| Compound | Symmetry | Case | Method | Remark | E_form [eV] |
|---|---|---|---|---|---|
| LaPdAl3 intermetallic | #107 | neutral vacant palladium site (VPd), palladium-rich environment | r²SCAN | - | 2.77 |
| magnesium zinc oxide MgZn2O3 | #9 | neutral vacant zinc site (VZn), Wyckoff position 4a at (0.0, 0.25, 0.5), Zn-rich limit | r²SCAN | - | 6.52 |
| bismuth iridium oxide Bi2IrO6 | #7 | neutral vacant iridium site (VIr), iridium-rich environment | r²SCAN | - | 4.78 |
| sodium zirconium selenide Na2ZrSe3 | #12 | neutral vacant selenium site (VSe), Wyckoff 8j, x = 0.24, y = 0.18, z = 0.27, selenium-rich growth | r²SCAN | may be in an excited spin state | 3.76 |
| barium aluminum niobium oxide Ba2AlNbO6 | #225 | neutral vacant aluminum site (VAl), aluminum-rich environment | r²SCAN | - | 12.11 |
| Bi2ClGdO4 | #123 | neutral vacant oxygen site (VO), oxygen-rich environment | r²SCAN | - | 4.14 |
| delafossite AgO2Sc | #166 | neutral vacant silver site (VAg), silver-rich environment | r²SCAN | - | 1.77 |
| Ba2LaO6Sb | #12 | neutral vacant oxygen site (VO), Wyckoff 8j, x = 0.03, y = 0.27, z = 0.3, oxygen-rich growth | r²SCAN | - | 4.67 |
| calcium manganese oxide Ca3Mn2O7 | #36 | neutral vacant calcium site (VCa), Wyck. 8b, frac. coords. 0.19 0.26 0.94, Ca-rich environment | r2SCAN+U | - | 9.59 |
| MgHg4S5 | I-4m2 | neutral S vacancy, site 2c at 0 0.5 0.25, S-rich | r2SCAN+rVV10 | - | 1.32 |
| strontium cobalt germanide SrCo2Ge2 | #139 | neutral vacant germanium site (VGe), germanium-rich environment | r²SCAN | - | 2.93 |
| titanium gallium carbide Ti6GaC4 | #63 | neutral vacant titanium site (VTi), 4c site (0, 0.14, 0.25), under Ti-rich conditions | r²SCAN | - | 3.64 |
| Sc3MnGa3Ge2 | P-62m | neutral Ge vacancy, Ge-rich | r²SCAN | - | 1.70 |
| BaPt2Ga2 intermetallic | #14 | neutral vacant gallium site (VGa), Wyckoff 4e, x = 0.44, y = 0.65, z = 0.19, gallium-rich growth conditions | r²SCAN | - | 2.08 |
| iron aluminum silicide Fe8Al2Si | #12 | neutral vacant iron site (VFe), 4i, frac. coords. 0.36 0 0.83, μ_Fe at the Fe-rich limit | r²SCAN | - | 1.03 |
| Ag3AsS4 | I-42m | neutral S vacancy, S-rich | r²SCAN | - | 0.65 |
| MgCdGe2P4 | I-4 | neutral Ge vacancy, site 2b at 0 0 0.5, Ge-rich | r²SCAN | ends as P on Ge's site beside a vacancy of P | 1.91 |
| CuAl2-type BFe2 | - | neutral vacant iron site (VFe), iron-rich environment | r²SCAN | - | 2.13 |
| γ-AlTi | - | neutral vacant aluminum site (VAl), aluminum-rich environment | r²SCAN | - | 2.89 |
| C15 TaV2 | Fd-3m | neutral V vacancy, V-rich | r²SCAN | - | 2.64 |
| luzonite-type Ga3InN4 | - | neutral vacant gallium site (VGa), gallium-rich environment | r²SCAN | - | 7.22 |
| gallium aluminum arsenide GaAl3As4 | #215 | neutral vacant aluminum site (VAl), aluminum-rich environment | r²SCAN | - | 4.61 |
| platinum sulfide PtS | #84 | neutral vacant sulfur site (VS), sulfur-rich environment | r²SCAN | - | 4.01 |
| Hf2N2O | #139 | neutral vacant nitrogen site (VN), nitrogen-rich environment | r²SCAN | - | 4.50 |
| manganese ruthenium silicide Mn2RuSi | #216 | neutral vacant manganese site (VMn), Wyckoff position 4a at (0, 0, 0), Mn-rich limit | r²SCAN | - | 0.04 |
| Gd6IrO12 | R-3 | neutral O vacancy, site 18f at 0.03 0.22 0.4, O-rich | r²SCAN | - | 2.59 |
| sulvanite-type Cu3Te4V | - | neutral vacant tellurium site (Va_{Te}), tellurium-rich environment | r2SCAN+rVV10 | - | 3.50 |
| AlSiP3 | Pnma | neutral P vacancy, site 8d at 0.11 0.06 0.61, P-rich | r²SCAN | - | 2.45 |
| calcium manganese arsenide CaMn2As2 | #164 | neutral vacant calcium site (VCa), calcium-rich environment | r²SCAN | - | 3.47 |
| SrNiGe | Pnma | neutral Sr vacancy, Sr-rich | r²SCAN | - | 2.73 |
| Sr3InCrO6 | R-3c | neutral In vacancy, In-rich | r2SCAN+U | - | 4.20 |
| AlB2-type B2Mn | - | neutral vacant boron site (VB), boron-rich environment | r²SCAN | - | 1.26 |